Simulation summary

At the r2SCAN+rVV10 level, the band of the bend of OH bonded to Hf and Si (mixed with the Si-O stretch of O bonded to Hf and Si; 2 modes per cell) at the reacting site after the step O-HfCl3* + MeNH2 → O-HfCl2(NHMe)* + HCl (earlier: HfCl4 binds at O-H and loses Cl as HCl) on α-cristobalite SiO2(101) with 4.9 single silanols per nm² (1.6 nm² cell) (remark: not checked against measurements; the product may have lower forms) shows an IR intensity per cell with the field normal to the surface of 390 km/mol.
At the DFT-PBEsol level, the band of the symmetric N-H stretch of weakly hydrogen-bonded NH2 bonded to Si (one mode per cell) at the reacting site after the step N-H* + SiMe3(NMe2) → N-SiMe3* + HNMe2 on a-Si3N4 surface (4.3 NH2 nm⁻², 4.3 NH nm⁻²) (in-plane cell area of 1.2 nm²) (remark: not checked against measurements; one small patch, and a learned potential made the glass; the product may have lower forms) shows an IR intensity per cell with the field normal to the surface of 1.7 km/mol.
At the DFT-PBEsol level, the band of the Hf-O stretch of OH bonded to Hf (mixed with the torsion of OH bonded to Hf; one mode per cell) at the reacting site before the step OH* + MeSO3H → O3SMe* + H2O on OH-covered monoclinic HfO2(-111) (2.3 terminal OH nm⁻², 2.3 bridging OH nm⁻²) (in-plane cell area of 1.3 nm²) (remark: not checked against measurements) shows an IR intensity per cell with the field normal to the surface of 29 km/mol.
According to DFT-PBEsol, the band of the umbrella of CH3 bonded to N (mixed with the antisymmetric deformation of CH3 bonded to N; 2 modes per cell) at the reacting site before the step NMe2* → NMe* + CH3* (earlier: NMe2 is adsorbed alone) on bare Ru(0001) (1.0 nm² cell) (remark: not checked against measurements) has an IR intensity per cell with the field normal to the surface of 6.2 km/mol.
At the DFT-PBEsol level, the band of the antisymmetric S-H stretch of hydrogen-bonded SH2 bonded to Zn (one mode per cell) at the reacting site after the step S-H* + MoO2Cl2 → S-MoO2Cl* + HCl on H2S/zb-ZnS(110) (one molecule per top-layer Zn, 1/3 dissociated into SH and H) (in-plane cell area of 1.2 nm²) (remark: not checked against measurements; the product may have lower forms) shows an IR intensity per cell with the field normal to the surface of 33 km/mol.
According to DFT-PBEsol, the band of the Ge-H stretch of GeH bonded to three Ge (2 modes per cell) at the reacting site after the step B2H6(g) → BH3* + BH3(g) (at two bonded surface atoms (bare Ge and bare Ge)) on Ge(110) covered with hydrogen except at the reacting site (in-plane cell area of 1.4 nm²) (remark: not checked against measurements; the product may have lower forms) has an IR intensity per cell with the field normal to the surface of 19 km/mol.
According to r2SCAN+rVV10, the band of the symmetric Mo-F stretch of F bonded to Ir and Mo (mixed with the skeletal bend at Mo bonded to five F and Ir; the higher in wavenumber of 2 such; one mode per cell) at the reacting site after the step MoF6 → MoF5* + F* on clean (111) surface of iridium (in-plane cell area of 1.0 nm²) (remark: not checked against measurements; the product may have lower forms) has an IR intensity per cell with the field normal to the surface of 2.5 km/mol.
According to r2SCAN+rVV10, the band of the bend of SiH bonded to three Si (2 modes per cell) at the reacting site after the step GeH4(g) → GeH3* + H* (at two neighbouring top atoms (bare Si and bare Si)) on Si(111) covered with hydrogen except at the reacting site (in-plane cell area of 1.2 nm²) (remark: not checked against measurements; the product may have lower forms) has an IR intensity per cell with the field normal to the surface of 0.1 km/mol.
At the rev-vdW-DF2 level, the band of the Mo-O stretch of O bonded to Ga and Mo (mixed with the Ga-O stretch of O bonded to Ga and Mo; bend of OH bonded to two Zn; one mode per cell) at the reacting site before the step O-MoO2Cl* + H2O → O-MoO2(OH)* + HCl (earlier: MoO2Cl2 binds at O-H and loses Cl as HCl) on amorphous InGaZnO4 with 6.9 OH per nm² (1.2 nm² cell) (remark: not checked against measurements; one small patch, and a learned potential made the glass) shows an IR intensity per cell with the field normal to the surface of 7.9 km/mol.
At the r2SCAN+rVV10 level, the band of the O-H stretch of hydrogen-bonded OH bonded to two Al (the 3rd highest in wavenumber of 4 such; one mode per cell) at the reacting site after the step O-H* + (O)2HfCl2* → (O)3HfCl* + HCl (earlier: HfCl4 binds at O-H and loses Cl as HCl, then the grafted group loses Cl as HCl to another O-H) on (0001)-oriented α-Al2O3 with a hydroxylated surface (15.3 bridging OH sites/nm²) (in-plane cell area of 1.4 nm²) (remark: not checked against measurements; the product may have lower forms) shows an IR intensity per cell with the field normal to the surface of 0.7 km/mol.